## delafossite CuInO2 (R-3m), Nb substituting for In, 25% Nb
PBEsol+SOC results
remark: doubtful: the moment doesn't fit the electron count, so bands are partly filled on this k-mesh
net μ_spin per cell: 1.347 μ_B
maximum local spin moment: 0.936 μ_B
largest magnitude of the atomic orbital moment μ_L: 0.070 μ_B

## Rb2NbO3F (I4mm), (100) surface, 6.0 Å film
DFT-r2SCAN results
ionization potential: 4.18 eV

## Ni2Ag2In5Bi (P3m1), (11-20) surface, 6.8 Å film
DFT-r2SCAN results
surface energy: 0.56 J m⁻²

## LaZnSbS (R-3m, #166), hafnium-for-lanthanum substitution, 1 of 8 replaced
DFT-r2SCAN results
substitution energy: 2.82 eV